Computed values

compound; symmetry; case; theory; result
monoclinic BaAu3TlIn2; Pm, monoclinic; -; DFT (PBEsol); θD from the mean sound velocity 160.3 K
Heusler FeCo2Ge; Fm-3m; Cd substituting for Co, 1 in 16; MS-B86bl; "density of states within about 0.4 eV of the Fermi energy 0.619 states/eV per atom; spin polarisation of the electronic states near the Fermi level -48.90 %; M_tot per cell 46.49 μ_B; largest local magnetic moment (spin contribution) 3.068 μ_B"
tetragonal CaNi4Sn2; I4/mcm, tetragonal; platinum substituting for nickel, site fraction 1/16; DFT (PBEsol); density of states within about 0.4 eV of the Fermi energy 0.653 states/eV per atom
RhCu2In; I-4m2; -; r2SCAN+SOC; "density of states within about 0.2 eV of the Fermi energy 0.327 states/eV per atom; avg. Fermi velocity vF 7.786 10⁵ m/s"
orthorhombic V11Mo; Immm, orthorhombic; neutral vanadium-site vacancy (site 4 of 5), 24-atom simulation cell, Mo-rich chemical potentials; MACE-MPA-0 (machine-learned potential); formation enthalpy 2.83 eV
monoclinic CaHfGeO5; C2, monoclinic; -; DFT (r2SCAN); "lattice constant a 13.69 Å; cell length b 9.104 Å; lattice parameter c 6.829 Å"
monoclinic Rh5Cu; C2/m, monoclinic; -; WC; density of states within about 0.2 eV of the Fermi energy 1.611 states/eV per atom
monoclinic Y5Fe2; C2/c, monoclinic; -; DFT (r2SCAN); smallest interatomic separation 2.624 Å
Ti2MoAu; Fm-3m; -; r2SCAN+SOC; "density of states within about 0.2 eV of the Fermi energy 0.892 states/eV per atom; avg. Fermi velocity vF 3.076 10⁵ m/s"
CeLaO2; R-3m; Y substituting for La, 1 in 7; DFT (r2SCAN); "lattice constant a 3.558 Å; lattice parameter c 17.41 Å; average distance from the dopant site to its 6 nearest neighbors 2.378 Å; change in average atomic volume -1.425 %"
monoclinic Ta4WSe10; Cm, monoclinic; 2D sheet, 1-layer slab; r2SCAN+D3(BJ); density of states within about 0.2 eV of the Fermi energy 0.451 states/eV per atom
monoclinic LuNbO4; C2/m, monoclinic; -; hybrid DFT (HSE06); smallest interatomic separation 1.796 Å
rhombohedral La8As3P3N; R-3m, rhombohedral; neutral lanthanum-site vacancy (6-fold site), periodic cell with 30 atoms; hybrid DFT (HSE06); density of states within about 0.4 eV of the Fermi energy 0.262 states/eV per atom
monoclinic ordered Hg0.5Zn0.5S0.5Te0.5; P2, monoclinic; antimony substituting for tellurium (next to 1 Hg and 3 Zn), x_Sb = 8.33%; r2SCAN+D3(BJ); "lattice constant a 7.276 Å; cell length b 4.219 Å; lattice parameter c 9.487 Å; average distance from the dopant site to its 4 nearest neighbors 2.652 Å; change in average atomic volume -0.206 %"
trigonal Ni2In3; P-3m1, trigonal; iridium substituting for nickel, site fraction 1/12; r2SCAN+rVV10; density of states within about 0.4 eV of the Fermi energy 0.339 states/eV per atom
orthorhombic Ba5SbP2; Fmmm, orthorhombic; neutral phosphorus-site vacancy, periodic cell with 32 atoms; DFT (r2SCAN); density of states within about 0.4 eV of the Fermi energy 0.637 states/eV per atom